DFT results

According to r2SCAN meta-GGA, full-Heusler Mn₂VSi has an E_form of -0.4 eV per atom.